Calculations on boron at an interstitial site in GaAl7N8 (No. 8) (an ordered alloy) with DD-RSH-CAM (remark: a lower state may be missing; this method missed its lab check on levels) yield an emission linewidth at room temperature for hole capture by the +2 charge state of 0.86 eV. With DD-RSH-CAM, we obtain for chlorine at an interstitial site in sinoite (Si2ON2) (remark: a lower state may be missing; a charge may not be stable; this method missed its lab check on levels) a photoluminescence linewidth at room temperature for recombination of a conduction-band electron with the defect in charge state 0 of 0.86 eV. With DD-RSH-CAM, we obtain for Gd on Mg's site in MgO (Fm-3m) (remark: this method missed its lab check on levels) an emission linewidth at room temperature for hole capture by the 0 charge state of 0.78 eV. Calculations on a silicon substitutional on tellurium in ZnTe with HSE06 hybrid DFT yield a photoluminescence linewidth at room temperature for recombination of a conduction-band electron with the defect in charge state -1 of 0.31 eV. Calculations on a molybdenum substitutional on zirconium in ferroelectric orthorhombic ZrO2 with DD-RSH-CAM (remark: a charge may not be stable) yield a photoluminescence linewidth at room temperature for recombination of a conduction-band electron with the defect in charge state +1 of 0.71 eV. Calculations on a boron substitutional on tungsten in 2H-WSe2 with HSE06 hybrid DFT (remark: not checked against measurements) yield a photoluminescence linewidth at room temperature for recombination of a conduction-band electron with the defect in charge state 0 of 0.18 eV. Calculations on vanadium (V, which isn't a vacancy) on Al's site in zinc-blende AlAs (F-43m) with DD-RSH-CAM (remark: this method missed its lab check on levels) yield an emission linewidth at room temperature for hole capture by the -1 charge state of 0.28 eV. With DD-RSH-CAM, we obtain for a germanium substitutional on aluminum in AlSb (remark: this method missed its lab check on levels) an emission linewidth at room temperature for hole capture by the 0 charge state of 0.22 eV.